Calculated properties

clean TiN(100) vs. amorphous Si3N4 (4.3 NH2/nm², 4.3 NH/nm²), initial uptake of (benzene)(1,3-cyclohexadiene)ruthenium after the inhibitor bis(dimethylamino)dimethylsilane (100 Pa; a full layer wherever it stays), P_prec = 10 Pa by transition-state theory on r²SCAN+rVV10 (no better than guessing on published processes) (remark: this method missed its lab check on sticking probabilities; first steps on ideal surfaces, not a film's selectivity; one patch of a glass that a learned potential made; the limits are for a further step that takes 1 s or no time; the slab has a lower form; this approach missed its lab check on selectivity; uptake on Si3N4 may be too low; uptake on TiN(100) is rough) => lower bound on log10 of the TiN(100):Si3N4 uptake-rate ratio at 150 °C -1.8, lower bound on log10 of the TiN(100):Si3N4 uptake-rate ratio at 250 °C -1.5, lower bound on log10 of the TiN(100):Si3N4 uptake-rate ratio at 350 °C 12.2, upper end of the estimated range of log10 of the TiN(100)-to-Si3N4 uptake rate ratio at 150 °C 2.9, upper end of the estimated range of log10 of the TiN(100)-to-Si3N4 uptake rate ratio at 250 °C 5.0, upper end of the estimated range of log10 of the TiN(100)-to-Si3N4 uptake rate ratio at 350 °C 19.8